Simulation summary

layered hexagonal GaN co-doped with 16.7 cat% Zn and 16.7 cat% Ti, held flat, clamped to the wurtzite phase's (0001) plane at -2% biaxial strain, one quasi-random Ga32Zn8Ti8N48 cell
functional: DFT-PBEsol
remark: not checked against measurements
energy relative to the wurtzite film: 489.4 meV per formula unit

ZnO:Cd (8.33 cat%), layered hexagonal structure with the layers fixed flat, clamped to the wurtzite phase's (0001) plane at +3% biaxial strain, one quasi-random Zn44Cd4O48 cell
functional: HSE06 on r2SCAN+rVV10 geometries
remark: not checked against measurements
energy relative to the wurtzite film: 145.5 meV per formula unit

layered hexagonal (held flat) GaN with Zn on 16.7% of the cation sites and Hf on 16.7% of the cation sites, clamped to the wurtzite phase's (0001) plane at +2% biaxial strain, one quasi-random Ga32Zn8Hf8N48 cell
functional: DFT-PBEsol
remark: not checked against measurements
energy relative to the wurtzite film: 268.2 meV per formula unit

layered hexagonal AlN co-doped with 16.7 cat% Mg and 16.7 cat% Ti, held flat, clamped to the wurtzite phase's (0001) plane at +3% biaxial strain, one quasi-random Al32Mg8Ti8N48 cell
functional: r2SCAN+rVV10
remark: not checked against measurements
energy relative to the wurtzite film: 67.9 meV per formula unit

layered hexagonal GaN co-doped with 16.7 cat% Ca and 16.7 cat% Ti, held flat, clamped to the wurtzite phase's (0001) plane at 0% biaxial strain, one quasi-random Ga32Ca8Ti8N48 cell
functional: r2SCAN+rVV10
remark: not checked against measurements
energy relative to the wurtzite film: 380.0 meV per formula unit

layered hexagonal AlN co-doped with 8.33 cat% Ca and 8.33 cat% Zr, held flat, clamped to the wurtzite phase's (0001) plane at -1% biaxial strain, one quasi-random Al40Ca4Zr4N48 cell
functional: HSE06 on r2SCAN+rVV10 geometries
remark: not checked against measurements
energy relative to the wurtzite film: 426.6 meV per formula unit

layered hexagonal GaN co-doped with 8.33 cat% Mg and 8.33 cat% Zr, held flat, clamped to the wurtzite phase's (0001) plane at 0% biaxial strain, one quasi-random Ga40Mg4Zr4N48 cell
functional: DFT (LDA)
remark: not checked against measurements
energy relative to the wurtzite film: 431.2 meV per formula unit

layered hexagonal (held flat) AlN with Mg on 16.7% of the cation sites and Hf on 16.7% of the cation sites, clamped to the wurtzite phase's (0001) plane at 0% biaxial strain, one quasi-random Al32Mg8Hf8N48 cell
functional: DFT-PBEsol
remark: not checked against measurements
energy relative to the wurtzite film: 222.2 meV per formula unit

layered hexagonal AlN co-doped with 8.33 cat% Mg and 8.33 cat% Hf, held flat, clamped to the wurtzite phase's (0001) plane at -3% biaxial strain, one quasi-random Al40Mg4Hf4N48 cell
functional: DFT-r2SCAN
remark: not checked against measurements
energy relative to the wurtzite film: 561.7 meV per formula unit

ZnO:Ca (8.33 cat%), layered hexagonal structure with the layers fixed flat, clamped to the wurtzite phase's (0001) plane at -1% biaxial strain, one quasi-random Zn44Ca4O48 cell
functional: DFT-r2SCAN
remark: not checked against measurements
energy relative to the wurtzite film: 265.7 meV per formula unit

ZnO:Cd (25 cat%), layered hexagonal structure with the layers fixed flat, clamped to the wurtzite phase's (0001) plane at +3% biaxial strain, one quasi-random Zn36Cd12O48 cell
functional: HSE06 on r2SCAN+rVV10 geometries
remark: not checked against measurements
energy relative to the wurtzite film: 136.0 meV per formula unit

layered hexagonal (held flat) GaN with Mg on 8.33% of the cation sites and Ti on 8.33% of the cation sites, clamped to the wurtzite phase's (0001) plane at +2% biaxial strain, one quasi-random Ga40Mg4Ti4N48 cell
functional: DFT (LDA)
remark: not checked against measurements
energy relative to the wurtzite film: 347.9 meV per formula unit